First-principles data

orthorhombic CaO3V in Pnma, no. 62, double counting: following, bands: r2scan, kelvin: 600 by r²SCAN+DMFT at 600 K → proportion of states on the magnetic ions at that gap's poorer edge 0.00 %
AlCoMg30O32 in P4/mmm, no. 123 by PBEsol+DMFT at 600 K → proportion of states on the magnetic ions at that gap's poorer edge 0.00 %
MnMo2O4 in Fd-3m, double counting: following, bands: pbesol, kelvin: 600 by PBEsol+DMFT at 600 K → proportion of states on the magnetic ions at that gap's poorer edge 84 %